Calculated properties

## FeNi3Si4 (R3, No. 146)
r2SCAN meta-GGA results
cell volume per atom: 10.9 Å³ per atom